Computed values

crystal; space group; system; functional; calculated electronic band gap [eV]
Zn₃InAlS₆; R3m; -; GW (G0W0 from HSE06); 1.0
Pt₂InF₈; C2/m; +3% isotropic strain within the (010) plane; HSE06; 0.0
AlNbMo₄; P3̄m1; -; HSE06; 0.0
RhCu₂Ga; P4/mmm; ε_[110] = +1%, uniaxial; r²SCAN+SOC; 0.0